Simulation summary

ScYN2 (space group P4/nmm) was studied in DFT-PBEsol, where its Hill shear modulus equals 138.5 GPa, its E<sub>VRH</sub> equals 331.9 GPa, its stiffness matrix element C11 equals 367.8 GPa, its stiffness matrix element C12 equals 91.73 GPa, its stiffness matrix element C13 equals 89.33 GPa and its stiffness matrix element C33 equals 371.6 GPa.
cubic V<sub>2</sub>Nb (space group Fd-3m, no. 227) was studied in SevenNet-0 (machine-learned potential), where its Hill shear modulus equals 43.07 GPa, its E<sub>VRH</sub> equals 120.3 GPa, its stiffness matrix element C11 equals 247.5 GPa, its stiffness matrix element C12 equals 167.8 GPa, its stiffness matrix element C44 equals 45.35 GPa and its polycrystalline Poisson's ratio ν (Hill average) equals 0.397.
trigonal GeSn<sub>2</sub>S<sub>5</sub>Se (space group P3m1, no. 156) was studied in rVV10, where its Hill shear modulus equals 19.44 GPa, its E<sub>VRH</sub> equals 49.66 GPa, its stiffness matrix element C11 equals 112.9 GPa, its stiffness matrix element C12 equals 36.50 GPa and its stiffness matrix element C13 equals 17.20 GPa.
Within PET-MAD-S 1.6+D3(BJ) (machine-learned potential), CaMgBiCl (space group R-3m) is found to have a Hill shear modulus of 21.07 GPa, an E<sub>VRH</sub> of 53.97 GPa, a stiffness matrix element C11 of 64.14 GPa, a stiffness matrix element C12 of 30.76 GPa, a stiffness matrix element C13 of 28.23 GPa and a stiffness matrix element C33 of 66.40 GPa.
Ag2In2Se3S (space group Pm) was studied in PET-OMat-S (machine-learned potential), where its Hill shear modulus equals 12.11 GPa, its E<sub>VRH</sub> equals 32.97 GPa, its highest zone-center phonon frequency of the computed cell equals 316.8 cm^-1, its energy relative to the composition-weighted average of AgInS<sub>2</sub> and AgInSe<sub>2</sub> in their Pmn21 forms equals -3.368 meV per atom, its polycrystalline Poisson's ratio ν (Hill average) equals 0.361 and its v<sub>L</sub> (polycrystal) equals 3.261 km/s.
Within PET-OMAD-S+D3(BJ) (machine-learned potential), orthorhombic ZnMg<sub>2</sub>S<sub>2</sub>Se (space group Cmc2<sub>1</sub>, no. 36) is found to have a Hill shear modulus of 17.75 GPa, an E<sub>VRH</sub> of 48.55 GPa, a polycrystalline Poisson's ratio ν (Hill average) of 0.368, a v<sub>L</sub> (polycrystal) of 5.107 km/s, an isotropic aggregate V<sub>S</sub> of 2.334 km/s and a Debye characteristic temperature from elastic data of 280.2 K.
Within MACE-MPA-0+D3(BJ) (machine-learned potential), monoclinic Mo<sub>2</sub>TeSe<sub>3</sub> (space group C2/m, no. 12) is found to have a Hill shear modulus of 29.56 GPa, an E<sub>VRH</sub> of 75.10 GPa, a highest zone-center phonon frequency of the computed cell of 320.8 cm^-1 and a polycrystalline Poisson's ratio ν (Hill average) of 0.271.
monoclinic HfBaN<sub>2</sub>O<sub>8</sub> (space group C2/m, no. 12) was studied in SevenNet-0+D3(BJ) (machine-learned potential), where its Hill shear modulus equals 27.30 GPa, its E<sub>VRH</sub> equals 69.83 GPa, its polycrystalline Poisson's ratio ν (Hill average) equals 0.279, its v<sub>L</sub> (polycrystal) equals 4.281 km/s, its isotropic aggregate V<sub>S</sub> equals 2.371 km/s and its Debye characteristic temperature from elastic data equals 330.7 K.
Within PET-OMat-S (machine-learned potential), orthorhombic Ni<sub>2</sub>CoMn<sub>3</sub> (space group Pmmm, no. 47) (remark: not the ground state) is found to have a Hill shear modulus of 75.89 GPa, an E<sub>VRH</sub> of 152.3 GPa, a polycrystalline Poisson's ratio ν (Hill average) of 0.004, a v<sub>L</sub> (polycrystal) of 4.176 km/s, an isotropic aggregate V<sub>S</sub> of 2.948 km/s and a Debye characteristic temperature from elastic data of 430.5 K.
Within PET-MAD-S 1.6 (machine-learned potential), monoclinic In<sub>4</sub>TlCl<sub>2</sub>Br<sub>3</sub> (space group C2/m, no. 12) is found to have a Hill shear modulus of 4.20 GPa, an E<sub>VRH</sub> of 11.71 GPa, a highest zone-center phonon frequency of the computed cell of 124.2 cm^-1, a polycrystalline Poisson's ratio ν (Hill average) of 0.394, a v<sub>L</sub> (polycrystal) of 2.269 km/s and an isotropic aggregate V<sub>S</sub> of 0.948 km/s.
Within DFT (r2SCAN), monoclinic HgSbO<sub>2</sub>I (space group P2<sub>1</sub>/m, no. 11) is found to have a Hill shear modulus of 12.21 GPa, an E<sub>VRH</sub> of 30.36 GPa, a polycrystalline Poisson's ratio ν (Hill average) of 0.243, a v<sub>L</sub> (polycrystal) of 2.340 km/s and an isotropic aggregate V<sub>S</sub> of 1.363 km/s.
Within DFT-PBEsol, cubic RbNaTe (space group F-43m, no. 216) is found to have a Hill shear modulus of 3.28 GPa, an E<sub>VRH</sub> of 9.20 GPa, a stiffness matrix element C11 of 25.74 GPa, a stiffness matrix element C12 of 10.17 GPa and a stiffness matrix element C44 of 1.68 GPa.
Within MACE-MPA-0 (machine-learned potential), orthorhombic Au<sub>4</sub>Pd<sub>6</sub>LaSr (space group Immm, no. 71) is found to have a Hill shear modulus of 42.52 GPa, an E<sub>VRH</sub> of 112.3 GPa, a highest zone-center phonon frequency of the computed cell of 203.9 cm^-1, an energy relative to the composition-weighted average of SrPd<sub>3</sub>Au<sub>2</sub> and LaPd<sub>3</sub>Au<sub>2</sub> in their P6/mmm forms of 1.215 meV per atom, a polycrystalline Poisson's ratio ν (Hill average) of 0.321 and a v<sub>L</sub> (polycrystal) of 3.761 km/s.
monoclinic Nb<sub>2</sub>GaLuO<sub>8</sub> (space group Cm, no. 8) was studied in MACE-MPA-0 (machine-learned potential), where its Hill shear modulus equals 45.28 GPa, its E<sub>VRH</sub> equals 122.6 GPa, its highest zone-center phonon frequency of the computed cell equals 861.9 cm^-1, its polycrystalline Poisson's ratio ν (Hill average) equals 0.354, its v<sub>L</sub> (polycrystal) equals 6.050 km/s and its isotropic aggregate V<sub>S</sub> equals 2.879 km/s.
monoclinic Li<sub>2</sub>GeSe<sub>3</sub> (space group Cc, no. 9) was studied in MACE-MPA-0 (machine-learned potential), where its Hill shear modulus equals 11.79 GPa, its E<sub>VRH</sub> equals 30.57 GPa, its polycrystalline Poisson's ratio ν (Hill average) equals 0.297, its v<sub>L</sub> (polycrystal) equals 3.344 km/s, its isotropic aggregate V<sub>S</sub> equals 1.798 km/s and its Debye characteristic temperature from elastic data equals 205.6 K.
Within PET-MAD-S 1.6 (machine-learned potential), tetragonal W<sub>2</sub>SrBaO<sub>8</sub> (space group I-4m2, no. 119) is found to have a Hill shear modulus of 22.77 GPa, an E<sub>VRH</sub> of 60.85 GPa, a stiffness matrix element C11 of 115.0 GPa, a stiffness matrix element C12 of 26.32 GPa, a stiffness matrix element C13 of 34.67 GPa and a stiffness matrix element C33 of 140.6 GPa.
tetragonal Ni<sub>2</sub>PdPtSi<sub>2</sub> (space group P4mm, no. 99) was studied in MACE-MPA-0 (machine-learned potential), where its Hill shear modulus equals 46.77 GPa, its E<sub>VRH</sub> equals 129.3 GPa, its stiffness matrix element C11 equals 206.8 GPa, its stiffness matrix element C12 equals 178.2 GPa, its stiffness matrix element C13 equals 142.7 GPa and its stiffness matrix element C33 equals 314.1 GPa.
Within PET-OMAD-S (machine-learned potential), La2PtGa3 (space group Imm2) is found to have a Hill shear modulus of 24.78 GPa, an E<sub>VRH</sub> of 67.28 GPa, a polycrystalline Poisson's ratio ν (Hill average) of 0.357, a v<sub>L</sub> (polycrystal) of 3.666 km/s, an isotropic aggregate V<sub>S</sub> of 1.727 km/s and a Debye characteristic temperature from elastic data of 204.3 K.
tetragonal ZnCaBa (space group I4mm, no. 107) was studied in PET-OMAD-S (machine-learned potential), where its Hill shear modulus equals 13.26 GPa, its E<sub>VRH</sub> equals 32.27 GPa, its stiffness matrix element C11 equals 39.14 GPa, its stiffness matrix element C12 equals 9.43 GPa, its stiffness matrix element C13 equals 11.34 GPa and its stiffness matrix element C33 equals 29.53 GPa.
Within rigid-ion Morse (force field), trigonal Ca<sub>2</sub>SrO<sub>3</sub> (space group P-3m1, no. 164) is found to have a Hill shear modulus of 56.26 GPa, an E<sub>VRH</sub> of 142.8 GPa, a stiffness matrix element C11 of 172.4 GPa, a stiffness matrix element C12 of 58.20 GPa, a stiffness matrix element C13 of 76.87 GPa and a stiffness matrix element C33 of 157.6 GPa.
cubic AlAg<sub>4</sub>Sc (space group F-43m, no. 216) was studied in hybrid DFT (HSE06), where its Hill shear modulus equals 40.24 GPa, its E<sub>VRH</sub> equals 105.5 GPa, its stiffness matrix element C11 equals 133.6 GPa, its stiffness matrix element C12 equals 72.38 GPa, its stiffness matrix element C44 equals 48.32 GPa and its polycrystalline Poisson's ratio ν (Hill average) equals 0.310.
tetragonal SnSiS<sub>4</sub> (space group I-4, no. 82) was studied in PET-OMAD-S (machine-learned potential), where its Hill shear modulus equals 11.92 GPa, its E<sub>VRH</sub> equals 29.49 GPa, its stiffness matrix element C11 equals 34.70 GPa, its stiffness matrix element C12 equals 0.46 GPa, its stiffness matrix element C13 equals 19.06 GPa and its stiffness matrix element C33 equals 32.86 GPa.
RbNa2H3 (space group Immm) was studied in MACE-MPA-0 (machine-learned potential), where its Hill shear modulus equals 11.81 GPa, its E<sub>VRH</sub> equals 29.04 GPa, its polycrystalline Poisson's ratio ν (Hill average) equals 0.229, its v<sub>L</sub> (polycrystal) equals 4.088 km/s, its isotropic aggregate V<sub>S</sub> equals 2.422 km/s and its Debye characteristic temperature from elastic data equals 302.1 K.
Within PET-OMat-S (machine-learned potential), FeAu3 (space group Pmmn) is found to have a Hill shear modulus of 28.18 GPa, an E<sub>VRH</sub> of 79.11 GPa, a polycrystalline Poisson's ratio ν (Hill average) of 0.404, a v<sub>L</sub> (polycrystal) of 3.294 km/s, an isotropic aggregate V<sub>S</sub> of 1.324 km/s and a Debye characteristic temperature from elastic data of 174.6 K.